Calculated properties

Compound & Symmetry & Case & Method & Result \\
\hline
IrCo7Si4 & Pmm2 & - & PBEsol & density of states within about 0.4 eV of the Fermi energy 0.976 states/eV per atom; spin polarization near the Fermi level -4.65 %; maximum site-projected spin moment 0.223 μB \\
Ag2Cd & I4/mmm & - & vdW-DF-cx & cell volume per atom 18 Å³ per atom \\
C3Si5 & P3m1 & - & r2SCAN+rVV10 & density of states within about 0.2 eV of the Fermi energy 0.228 states/eV per atom \\
FeNiSi2 & P2_1 & +1% uniaxial strain along [100] & SevenNet-0 (machine-learned potential) & cell volume per atom 11 Å³ per atom \\